Simulation summary

With r2SCAN meta-GGA, we obtain for a Ga atom (bonded to 4 O; 3.32 Å from the defect) at an O vacancy holding one H (charge +1; as H on metal; the missing O was bonded to 2 Ga and 2 Zn; nearest metals Ga at 1.8 Å, Zn at 2.1 Å, Ga at 2.4 Å, Zn at 2.6 Å and Ga at 3.4 Å) in a-GaZnO (Ga:Zn = 2:1) (remark: such values missed their lab check; a learned potential made the glass) a C_Q (e²qQ/h) of ⁷¹Ga of 6.4 MHz and an EFG asymmetry parameter η of 0.61.

Calculations on a Ga atom (bonded to 4 O; 2.57 Å from the defect) at interstitial H (charge +1; as a hydroxyl; nearest metals Ga at 2.5 Å, Ga at 2.6 Å, In at 2.6 Å, In at 2.7 Å and In at 2.7 Å) in amorphous InGaZnO4 (cooled at 3 K/ps) with LAK on r2SCAN geometries (remark: such values missed their lab check; a learned potential made the glass) yield a C_Q (e²qQ/h) of ⁷¹Ga of 10.9 MHz.